Pb4CdSTe4 [R-3m], -0.8% biaxial strain in the (0001) plane by GGA-PBEsol → E_strain 0.808 meV atom⁻¹, average in-plane stress (tensile positive) -0.536 GPa
GaAl2P3 [C2221] by PET-OMat-S (machine-learned potential) → average lattice thermal conductivity at room temperature 32.16 W/(m K), Tr(κ_L)/3 at room temperature with zero isotopic mass variance 32.83 W/(m K)
Sc2TiGaO [P4/mmm] by r²SCAN → volume 16 Å³ per atom
Ir2PdGa3 [P4/mmm] by v2-sregTM → DOS within ~0.2 eV of E_F 0.238 states/eV per atom
La2ZnHg5Si2 [Amm2] by r²SCAN → enthalpy of formation -0.3 eV/atom
CsNa2InCl6 [R3] by HSE (remark: without LO-TO splitting) → highest optical phonon frequency at Γ 268 cm-1
RbCdP [P-6m2] by GGA-PBEsol → elastic modulus C33 40.73 GPa, elastic modulus C44 11.77 GPa, Voigt-Reuss-Hill Poisson ratio ν_VRH 0.249, longitudinal wave speed c_L in a polycrystal 3.693 km s⁻¹, polycrystalline transverse sound velocity 2.135 km s⁻¹, Debye temperature from elastic wave velocities 228.5 K
ordered Sr0.5Ca0.5O [R-3m] by vdW-DF-C09 (remark: without LO-TO splitting) → highest optical phonon frequency at Γ 460 cm-1
ordered Ge0.5Si1.5C3 [Cm] by GGA-PBEsol → DOS within ~0.2 eV of E_F 0.167 states/eV per atom, G_Hill 160.0 GPa, Young's modulus (Voigt–Reuss–Hill average) 382.9 GPa, Voigt-Reuss-Hill Poisson ratio ν_VRH 0.197, longitudinal wave speed c_L in a polycrystal 10.39 km s⁻¹, polycrystalline transverse sound velocity 6.386 km s⁻¹
ordered Sr0.25Ca0.75O [Pm-3m] by GGA-PBEsol → mean high-frequency relative permittivity 3.869, orientationally averaged refractive index in the long-wavelength limit 1.967, linear birefringence (e-ray index minus o-ray index) 0.000
Ta2NbV3AsP5 [Cm] by SevenNet-0 (machine-learned potential) → polycrystalline transverse sound velocity 2.868 km s⁻¹, Debye temperature from elastic wave velocities 387.7 K
HfAlC2 [P4/mmm] by GGA-PBEsol → K_0 212 GPa
Cs2PtP2 [Cmcm] by DFT-LDA → CBM effective mass 0.57 m0
Cd4S2SeTe [P-4m2] by HSE → enthalpy of formation -0.7 eV/atom
CdZn3SeTe3 [Amm2] by Stillinger-Weber (force field) → lowest Γ-point phonon frequency excluding acoustic modes (imaginary reported as negative) 61.34 cm-1
Na5Al2 [R-3m] by SevenNet-0 (machine-learned potential) → G_Hill 5.73 GPa, Young's modulus (Voigt–Reuss–Hill average) 15.22 GPa, elastic modulus C11 27.21 GPa, elastic modulus C12 11.72 GPa, elastic modulus C13 6.18 GPa, elastic modulus C33 30.02 GPa
ScGaAl2N4 [Pmm2], +1.5% biaxial strain in the (001) plane by r²SCAN → calculated smallest valence-to-conduction band gap at the same k-point 3.156 eV
SnGe4Si [Imm2] by r²SCAN (remark: doubtful: the gap is so narrow that the bands may be inverted) → reciprocal of the direction-averaged inverse hole effective mass 0.050 m0
SrCaAuAg [F-43m] by HISS → calculated energy gap 0.0 eV
Y3Au2Ga [P4/mmm], +0.75% uniaxial strain along [100] by MACE-MPA-0 (machine-learned potential) → E_strain 0.309 meV atom⁻¹, uniaxial stress σ (positive in tension) 0.559 GPa
Ag2InGa [P4/mmm] by r²SCAN+rVV10 → volume 18 Å³ per atom
ZrVGe [P4/nmm] by GGA-PBEsol → K_0 161 GPa
La4YLiS8 [I-4] by MACE-MPA-0 (machine-learned potential) → G_Hill 29.53 GPa, Young's modulus (Voigt–Reuss–Hill average) 76.87 GPa, elastic modulus C11 122.2 GPa, elastic modulus C12 30.58 GPa, elastic modulus C13 39.44 GPa, elastic modulus C33 118.5 GPa
wurtzite AlN by GGA-PBEsol → average lattice thermal conductivity at room temperature 304.3 W/(m K), κ_L perpendicular to c at room temperature 310.7 W/(m K), κ_L,c(300 K) 291.3 W/(m K), Tr(κ_L)/3 at room temperature with zero isotopic mass variance 304.6 W/(m K); vs experiment: thermal conductivity 260 W/(m K) (ceramic, >99.8% purity), thermal conductivity 250 W/(m K) (ceramic)
ZrPd2O6 [P-31m] by SevenNet-l3i5 (machine-learned potential) → K_0 188 GPa
Hg5SSe4 [I-4] by Stillinger-Weber (force field) (remark: without LO-TO splitting) → highest optical phonon frequency at Γ 330 cm-1
CuAu2BiIn [P3m1] by GGA-PBEsol → volume 21 Å³ per atom
MoPt [Pmma] by DFT-LDA → enthalpy of formation -0.4 eV/atom
InAl2S3 [C2/m] by r²SCAN+D3(BJ) → lowest Γ-point phonon frequency excluding acoustic modes (imaginary reported as negative) 60.34 cm-1
Gd3Na2InS6 [C2/m] by GGA-PBEsol (remark: without LO-TO splitting) → highest optical phonon frequency at Γ 255 cm-1
La2PdCuGe2 [P-6m2] by HSE → elastic modulus C33 115.0 GPa, elastic modulus C44 39.62 GPa, Voigt-Reuss-Hill Poisson ratio ν_VRH 0.298, longitudinal wave speed c_L in a polycrystal 4.358 km s⁻¹, polycrystalline transverse sound velocity 2.337 km s⁻¹, Debye temperature from elastic wave velocities 274.2 K
Ti2ZrS4Se2 [P3m1], +1% biaxial strain in the (0001) plane, other dimensions held by rVV10 (remark: without LO-TO splitting) → highest optical phonon frequency at Γ 332 cm-1